Relaxed structures from a DFT study of the aqueous equilibrium [Pb(SO4)(H2O)3] + H2O ⇌ [Pb(SO4)(OH)(H2O)3]⁻ + H⁺; ligand, in any protonation state: sulfate

They can include metastable forms and fragments. Learned potentials proposed many of the starting structures.

A dissolved species (3 H, 6 O, 1 Pb and 1 S atoms, charge -1, singlet), relaxed in B3LYP-D4 in a continuum of water:
11
pbc="F F F"
Pb -1.151 -0.869 -1.746
O 1.011 -0.006 -1.215
S 1.527 0.345 0.175
O 0.651 1.426 0.716
O 1.431 -0.86 1.027
O 2.913 0.814 0.048
O -1.031 -2.142 0.061
O -1.791 1.078 -0.261
H -2.39 0.772 0.439
H -0.243 -1.847 0.559
H -0.927 1.289 0.198

A dissolved species (1 H, 5 O, 1 Pb and 1 S atoms, charge -1, singlet), relaxed in B3LYP-D4 in a continuum of water:
8
pbc="F F F"
Pb -0.977 -1.676 -0.825
O -1.201 0.482 0.369
S 0.104 0.476 1.145
O 0.957 1.587 0.705
O 0.74 -0.85 0.773
O -0.164 0.525 2.587
O 0.039 -0.674 -2.517
H 0.502 0.132 -2.237

A dissolved species (5 H, 7 O, 1 Pb and 1 S atoms, charge -1, singlet), relaxed in B3LYP-D4 in a continuum of water:
14
pbc="F F F"
Pb 0.891 0.746 -1.225
O 0.561 -1.276 2.077
S -0.506 -0.251 1.875
O -0.741 -0.142 0.375
O -1.762 -0.679 2.511
O -0.055 1.062 2.375
O 2.22 -1.073 -0.002
O 0.344 -0.954 -2.553
O -1.728 1.578 -1.491
H 1.684 -1.223 0.828
H 3.07 -0.718 0.3
H -0.34 -0.661 -3.175
H -1.816 2.511 -1.241
H -1.823 1.08 -0.653

A dissolved species (7 H, 8 O, 1 Pb and 1 S atoms, charge -1, singlet), relaxed in B3LYP-D4 in a continuum of water:
17
pbc="F F F"
Pb -0.483 0.243 0.971
O 0.63 -0.49 -1.165
S 0.724 -1.955 -1.554
O -0.645 -2.393 -1.962
O 1.174 -2.725 -0.376
O 1.664 -2.083 -2.681
O 2.121 1.09 0.444
O -1.182 1.989 -0.223
O 0.024 2.368 2.703
O -2.365 -1.157 -0.305
H -0.82 2.733 3.015
H 2.742 0.626 1.026
H -1.416 1.687 -1.114
H -1.815 -1.683 -0.949
H 1.97 0.478 -0.309
H 0.413 3.084 2.175
H -2.736 -1.813 0.305

A dissolved species with 12 outer waters (27 H, 18 O, 1 Pb and 1 S atoms, charge -1, singlet), relaxed in B3LYP-D4 in a continuum of water:
47
pbc="F F F"
Pb 1.028 -1.046 -2.33
O 2.654 0.589 -1.162
S 2.537 1.091 0.24
O 1.229 1.79 0.386
O 2.57 -0.08 1.166
O 3.642 2.018 0.544
O 1.295 -2.206 -0.396
O -0.485 0.471 -1.146
H -1.148 0.018 -0.554
H 1.75 -1.596 0.219
H 0.074 1.035 -0.545
O -2.89 3.481 -0.631
H -2.793 2.831 -1.371
H -3.73 3.249 -0.206
O 4.727 -1.875 0.834
H 3.995 -1.234 0.964
H 4.331 -2.581 0.278
O -0.703 -2.711 1.182
H -0.845 -3.66 1.307
H 0.058 -2.609 0.519
O -2.33 -0.674 0.454
H -2.266 -0.066 1.235
H -1.858 -1.498 0.73
O -2.433 1.676 -2.665
H -1.611 1.351 -2.231
H -3.021 0.897 -2.576
O 3.393 -3.788 -0.784
H 2.548 -3.26 -0.656
H 3.246 -4.621 -0.312
O -1.795 0.922 2.607
H -0.957 0.421 2.75
H -1.513 1.781 2.211
O -0.951 3.26 1.361
H -0.14 2.859 0.993
H -1.582 3.331 0.607
O 0.432 -0.723 2.848
H 1.176 -0.44 2.271
H 0.042 -1.492 2.379
O -1.223 -2.381 -2.5
H -1.286 -2.758 -3.391
H -2.052 -1.852 -2.383
O 2.883 4.664 0.968
H 3.132 3.725 0.814
H 1.915 4.651 1
O -3.47 -0.867 -1.984
H -3.243 -0.784 -1.025
H -4.332 -1.309 -2.019

A dissolved species with 12 outer waters (25 H, 17 O, 1 Pb and 1 S atoms, charge -1, singlet), relaxed in B3LYP-D4 in a continuum of water:
44
pbc="F F F"
Pb -1.282 -1.341 -1.554
O -0.106 -0.506 0.439
S 1.249 -0.771 1.077
O 2.099 0.425 0.893
O 1.864 -1.939 0.418
O 1.028 -1.031 2.516
O 0.239 -0.355 -2.868
H 1.115 -0.19 -2.458
O 1.821 3.202 -2.2
H 2.074 3.919 -2.799
H 0.895 2.937 -2.448
O 1.464 3.134 0.576
H 1.678 3.267 -0.373
H 1.731 2.207 0.756
O -2.514 -0.787 1.928
H -1.678 -0.685 1.427
H -2.638 0.1 2.326
O -1.146 -4.581 0.841
H -2.09 -4.697 0.657
H -1.111 -3.973 1.626
O 2.78 0.579 -1.829
H 2.563 1.51 -2.046
H 2.627 0.523 -0.862
O -0.659 2.198 -2.608
H -0.357 1.261 -2.767
H -0.926 2.202 -1.663
O -0.042 1.036 4.115
H -0.838 1.364 3.647
H 0.309 0.323 3.542
O 0.468 -1.912 -5.025
H 0.407 -1.3 -4.236
H 0.463 -1.326 -5.796
O -1.023 -2.885 2.995
H -0.201 -2.358 2.891
H -1.716 -2.218 2.792
O -2.314 1.909 2.665
H -2.912 2.632 2.906
H -1.938 2.139 1.778
O -1.078 2.128 0.235
H -0.243 2.636 0.391
H -0.773 1.197 0.306
O 0.152 -3.277 -1.136
H -0.343 -3.818 -0.458
H 0.9 -2.881 -0.617

A dissolved species with 12 outer waters (29 H, 19 O, 1 Pb and 1 S atoms, charge -1, singlet), relaxed in B3LYP-D4 in a continuum of water:
50
pbc="F F F"
Pb 1.276 0.712 -0.584
O 1.089 -0.512 2.917
S -0.289 -0.059 2.596
O -0.34 0.426 1.179
O -1.246 -1.184 2.735
O -0.676 1.065 3.484
O 1.823 -1.625 0.457
O 0.133 -0.634 -2.01
O -0.624 2.381 -1.135
H 1.973 -1.393 1.394
H 2.669 -1.943 0.053
H -0.245 -0.055 -2.699
H -0.381 3.173 -0.585
H -1.491 2.058 -0.777
O 1.005 3.255 2.801
H 0.354 2.578 3.086
H 1.828 2.733 2.667
O -2.67 2.768 2.391
H -1.993 2.18 2.785
H -2.827 2.388 1.5
O -3.175 -1.029 0.627
H -2.703 -1.537 -0.076
H -2.569 -1.078 1.397
O 3.824 -2.507 -1.129
H 4.503 -1.842 -1.319
H 3.182 -2.446 -1.884
O -3.019 1.554 -0.134
H -3.811 1.767 -0.649
H -3.102 0.591 0.112
O -0.286 -4.238 -2.963
H 0.517 -3.68 -3.047
H -0.863 -3.702 -2.376
O -1.624 -2.457 -1.18
H -0.993 -1.738 -1.483
H -1.176 -2.849 -0.393
O 3.081 1.383 2.561
H 3.436 1.264 1.667
H 2.423 0.657 2.67
O 0.113 4.406 0.499
H 0.466 3.986 1.328
H 0.844 4.94 0.154
O 1.843 -2.358 -3
H 1.199 -1.651 -2.665
H 2.096 -2.081 -3.893
O -0.723 1.578 -3.771
H -1.645 1.621 -4.065
H -0.719 2.016 -2.89
O -0.31 -3.321 1.096
H 0.522 -2.88 0.816
H -0.693 -2.682 1.735

A dissolved species with 12 outer waters (31 H, 20 O, 1 Pb and 1 S atoms, charge -1, singlet), relaxed in B3LYP-D4 in a continuum of water:
53
pbc="F F F"
Pb -0.873 0.209 -0.969
O 1.567 0.512 -0.205
S 2.14 0.21 1.147
O 1.423 1.059 2.152
O 1.891 -1.226 1.439
O 3.578 0.507 1.16
O -0.892 -1.474 0.588
O -1.027 1.773 1.124
H -1.729 1.381 1.672
H -0.001 -1.512 0.988
H -0.182 1.573 1.592
O 0.598 -1.33 -2.72
H 0.758 -0.579 -3.342
H -0.159 -1.853 -3.062
O -3.469 0.183 -0.319
H -3.386 -0.055 0.628
H -3.743 -0.643 -0.789
O -0.646 -3.82 -0.637
H 0.325 -3.752 -0.759
H -0.841 -2.969 -0.143
O 1.062 0.987 -4.126
H 0.265 1.307 -4.574
H 1.212 1.625 -3.381
O 1.039 -2.283 3.892
H 1.424 -1.985 3.041
H 0.457 -1.528 4.127
O 2.05 -2.864 -0.903
H 2.032 -2.328 -0.082
H 1.647 -2.277 -1.58
O 1.781 3.864 1.7
H 1.125 4.021 0.989
H 1.652 2.922 1.938
O -0.198 3.96 -0.348
H -0.806 4.699 -0.499
H -0.714 3.279 0.137
O -2.536 -0.455 2.31
H -1.896 -0.952 1.694
H -3.079 -1.128 2.747
O -0.416 0.13 4.105
H 0.257 0.474 3.481
H -1.201 -0.038 3.537
O 1.652 2.598 -1.98
H 1.789 1.889 -1.312
H 0.963 3.158 -1.564
O -1.679 -2.921 -2.941
H -1.301 -3.366 -2.128
H -1.794 -3.625 -3.597
O 4.279 3.194 0.583
H 3.445 3.584 0.928
H 4.136 2.236 0.73
O -4.04 -2.074 -1.765
H -3.229 -2.363 -2.251
H -4.71 -1.933 -2.451
